Computed values

CsRbH2Cl4 [I422] was studied in DFT (PBEsol), where its volume equals 27.6 Å³ per atom.
Within DFT (PBEsol), Pb3 S4 Se1 Sn2 [R3m] is found to have a volume of 25.3 Å³ per atom.
TaAlB [Cmcm] was studied in HSE06 hybrid DFT, where its volume equals 12.4 Å³ per atom.
Hf1 Pd2 Pt1 [P4/mmm] was studied in BEEF-vdW, where its density of states within about 0.2 eV of the Fermi level equals 0.335 states/eV per atom and its mean Fermi velocity equals 2.530 10⁵ m/s.
CdGe2I6 [C2/m] was studied in r2SCAN+rVV10, where its formation energy equals -0.71 eV per atom.
Within r2SCAN meta-GGA, Ag2ZnGeSe4 [I-4] is found to have a computed band gap of 0.68 eV.
Ge3 N8 Pb1 Si2 [R-3m] was studied in r2SCAN meta-GGA, where its mean electron effective mass equals 0.29 electron masses.
Within DFT (PBEsol), Al1 Ga6 Sb7 [R3m] (remark: doubtful: the gap is so narrow that the bands may be crossed or inverted) is found to have a computed smallest direct gap of 0.105 eV.
Within MACE-MPA-0 (machine-learned potential), Ag1 Er2 Pd1 [P4/mmm] is found to have an elastic constant C44 of 33.31 GPa, a Poisson's ratio (Hill average) of 0.315, a longitudinal speed of sound in a polycrystal of 3.356 km/s, a transverse speed of sound in a polycrystal of 1.746 km/s and an elastic Debye temperature of 206.5 K.
Within DFT (PBEsol), MgHfZnGa [Pmmm] (on the lattice of MgTiZnGa) is found to have a density of states within about 0.2 eV of the Fermi level of 0.312 states/eV per atom and a mean Fermi velocity of 6.370 10⁵ m/s.
ordered Sn$_{0.75}$Ge$_{0.25}$Se [Cm] (at p = 1.5 GPa) was studied in r2SCAN meta-GGA, where its volume equals 30.2 Å³ per atom.
Within r2SCAN meta-GGA, Co2 In2 Sr1 [I4/mmm] is found to have a density of states within about 0.2 eV of the Fermi level of 0.780 states/eV per atom, a shear modulus (Hill average) of 35.57 GPa, a Young's modulus (Hill average) of 93.28 GPa, an elastic constant C11 of 129.9 GPa, an elastic constant C12 of 45.97 GPa and an elastic constant C13 of 65.54 GPa.